| formula | space group | theory | formation energy [eV per atom] |
|---|---|---|---|
| monoclinic Bi₇Al₈Mo(BO₃)₁₆ | C2 | r2SCAN | -2.45 |
| orthorhombic La₈Ir₂₄Ga₁₅As | Cmm2 | r2SCAN | -0.75 |